r²SCAN predicts that TiPd3In in C2/m has an unscreened plasma energy of the conduction electrons of 3.06 eV, a minimum Drude plasma frequency over polarization directions of 2.54 eV, a lowest bulk plasmon energy of 10.47 eV, a localised surface plasmon Q factor (−ε1/ε2) for 633 nm light of 0.01, a solar absorptivity of the opaque material of 41 % and a visible light transmittance of a 10 nm film of 18 %.